HSE06 predicts that Te on the Zn site in HgZnTe2 (space group P-4m2) (remark: further charges may be stable) has a (+2/+1) charge transition level above the VBM of 0.07 eV, a (+2/+1) charge transition level below the CBM of 0.90 eV, a (+1/0) charge transition level above the VBM of 0.24 eV and a (+1/0) charge transition level below the CBM of 0.73 eV.